Simulation summary

Cd3Zn5S5Se3 [P3m1] / DFT-r2SCAN / volume: 22.9 Å³/atom
Ti₂ZnGe₃ [#38], +1% biaxial strain in the (100) plane / TASK / electronic DOS in a window of about ±0.2 eV centered on the Fermi energy: 0.442 states/eV per atom
Ga₂S₂BrI [#25] / PET-OMat-S+D3(BJ) (machine-learned potential) / lowest Γ-point phonon frequency excluding acoustic modes (imaginary reported as negative): 40.21 cm^-1
Sc₃Ru₂Ni [#123] / DFT-r2SCAN / electronic DOS in a window of about ±0.4 eV centered on the Fermi energy: 0.504 states/eV per atom